Task: estimate the PBEsol result for GaVC2 [P3m1].
Answer: lowest ω_opt(Γ) (< 0 if imaginary) 68.54 1/cm

Q: What does SevenNet-0 (machine-learned potential) give for BaCaPt3O8 [R3m, no. 160]?
A: The formation energy is -1.29 eV/atom.

Q: What does r²SCAN give for the (100) surface of GeSi3 [C2] (13.5 Å film, hydrogen-capped)?
A: The valence band maximum below the vacuum level is 4.30 eV.

Task: estimate the PBE result for a (100)-oriented surface of Ga2AlSb3 [Imm2, no. 44] (8.8 Å film).
Answer: valence band maximum below the vacuum level 4.64 eV